Computed values

CF2 on the clean bixbyite In2O3(111) surface, coverage 0.56 × 10¹⁴ cm⁻², molecular state / r2SCAN+rVV10 (remark: electrons probably enter the slab's conduction band, so it's sensitive to the cell and method; a lower structure may have been missed; a bond of the surface opens) / length of the shortest adsorbate-to-surface C-O bond 1.37 Å / largest adsorption-induced change in C-F bond length 0.058 Å
hexafluorobutadiene adsorbed on bare rutile SnO2(110), coverage 0.78 per nm², intact / r2SCAN+rVV10 (remark: electrons probably enter the slab's conduction band, so it's sensitive to the cell and method; a lower structure may have been missed) / length of the shortest adsorbate-to-surface C-O bond 1.36 Å / largest C-C bond length change upon adsorption 0.185 Å / largest adsorption-induced change in C-F bond length 0.076 Å